{"formula": "trigonal Ta10Ga6N (tantalum gallium nitride)", "sg": "P-31m", "case": "Cd_Ga center, 1 in 12", "xc": "r2SCAN+SOC", "remark": "doubtful: the average over energy may be far from the value at the Fermi level itself, and can even change the other way", "density of states within about 0.4 eV of the Fermi level [states/eV per atom]": 0.404}
{"formula": "tetragonal TaNb9 intermetallic", "sg": "P4/mmm", "case": "(110) surface, 9.2 Å film", "xc": "PBEsol", "surface energy [J/m²]": 2.34}
{"formula": "hexagonal Y2Fe3Si (yttrium iron silicide)", "sg": "P6_3/mmc", "case": "(10-10) surface, 13.2 Å film", "xc": "HSE06", "remark": "doubtful: it includes the strain energy of another functional's geometry", "surface energy [J/m²]": 0.98}
{"formula": "Sr3MnFeO7", "sg": "I4mm", "case": "N substituting for O (next to 1 Fe and 1 Mn), 1 in 28", "xc": "HSE06", "remark": "doubtful", "net spin moment of the cell [μB]": 27}